Computed values

## dissociation of adsorbed N2H4 into adsorbed NH2NH and H on O-precovered Ru(0001) (11.8 O atoms per nm²), supercell area of 1.02 nm²
harmonic transition-state theory on RPBE//rev-vdW-DF2 results
remark: any barrier to entering the layer is left out
log₁₀ of the reaction probability per gas-surface collision at 300 °C, without blocking by the layer: -11.0

## the reaction HCHO* → HCO* + H* on Ir(111) precovered with 1.9 (MeCp) per nm², 1.61 nm² cell
harmonic transition-state theory on rev-vdW-DF2 results
remark: this method missed its lab check on clean surfaces' barriers; any barrier to entering the layer is left out; the saddle is mainly another motion than the bond's breaking
log₁₀ of the reaction probability per gas-surface collision at 300 °C, without blocking by the layer: 0.0

## reaction AlH3(N(CH3)3)* → AlH2(N(CH3)3)* + H* on Mo(110) precovered with 5.3 Br per nm², supercell area of 1.12 nm²
harmonic transition-state theory on rev-vdW-DF2 results
remark: this method missed its lab check on clean surfaces' barriers; the layer rearranges into a higher form than its reference, and a lower one may exist; may be too fast, as any rise to the separated fragments isn't counted
log₁₀ of the reaction probability per gas-surface collision at 300 °C, without blocking by the layer: 0.0

## dissociation of adsorbed O2 into 2 O adatoms on Si-terminated tetragonal MoSi2(112) at an initial O coverage of 12.1 nm⁻², supercell area of 1.24 nm²
harmonic transition-state theory on rev-vdW-DF2 results
remark: this method missed its lab check on clean surfaces' barriers; the layer has a lower arrangement that the search missed; the surface itself rearranges; the layer rearranges into a higher form than its reference, and a lower one may exist; may include a further rebuilding of the surface; the path may rise further; any barrier to entering the layer is left out; only an estimate, as no saddle converged
log₁₀ of the reaction probability per gas-surface collision at 300 °C, without blocking by the layer: 0.0

## HCOOH* → COOH* + H* on Rh(111) precovered with 3.0 CH2CHCH2/nm², supercell area of 1.01 nm²
harmonic transition-state theory on rev-vdW-DF2 results
remark: this method missed its lab check on clean surfaces' barriers; any barrier to entering the layer is left out
log₁₀ of the reaction probability per gas-surface collision at 300 °C, without blocking by the layer: -1.3

## reaction Cu(acac)2* → Cu(acac)* + acac* on Al-terminated θ-CuAl2(001) precovered with 5.5 CH3 per nm², 1.83 nm² cell, acac: acetylacetonate
harmonic transition-state theory on RPBE//rev-vdW-DF2 results
remark: the saddle has no imaginary mode on a rigid slab; the surface itself rearranges; the layer rearranges into a higher form than its reference, and a lower one may exist; may be too fast, as any rise to the separated fragments isn't counted
log₁₀ of the reaction probability per gas-surface collision at 300 °C, without blocking by the layer: -15.2

## dissociation of adsorbed SiI2 into adsorbed SiI and I on the Si-terminated (111) surface of C54-phase TiSi2 with 17.6 preadsorbed Si atoms per nm², supercell area of 1.36 nm²
harmonic transition-state theory on optB88-vdW//rev-vdW-DF2 results
remark: the same calculation in rev-vdW-DF2 missed its lab check on clean surfaces' barriers; the layer has a lower arrangement that the search missed; the surface itself rearranges; the layer rearranges into a lower form than its reference; the search may have missed a lower arrangement of the layer
log10 of the reaction probability per incident gas molecule at 300 °C: 0.0